Task: estimate the DFT (PBEsol) result for a (10-10)-oriented surface of rhombohedral CsCaI3 in R-3c, no. 167 (slab thickness = 5.0 Å).
Answer: calculated band gap E_g 4.12 eV

Task: estimate the r2SCAN+rVV10 result for a (100)-oriented surface of tetragonal LaPdCuSn2 in P4/nmm, no. 129 (slab thickness = 9.0 Å).
Answer: calculated band gap E_g 0.00 eV

Q: What does hybrid DFT (HSE06) give for tetragonal UNi2As2 in P4/nmm, no. 129?
A: The calculated band gap E_g is 0.00 eV.

Q: What does hybrid DFT (HSE06) give for a (110)-oriented surface of tetragonal RuCo2GeSi2 in P4mm, no. 99 (slab thickness = 8.1 Å)?
A: The calculated band gap E_g is 0.00 eV.

Task: estimate the HSE12s result for monoclinic Na6CdGe2 in C2/m, no. 12.
Answer: calculated band gap E_g 0.00 eV

Task: estimate the HISS result for a (010)-oriented surface of orthorhombic ScRh6Ga5 in Cmmm, no. 65 (slab thickness = 6.4 Å).
Answer: calculated band gap E_g 0.00 eV

Task: estimate the HSE06+D3(BJ) result for a freestanding sheet of orthorhombic SrThBr6 in Pmma, no. 51 (2-layer).
Answer: calculated band gap E_g 3.79 eV

Task: estimate the DFT (r2SCAN) result for Sr2HgAsSb in Cmc21.
Answer: calculated band gap E_g 0.20 eV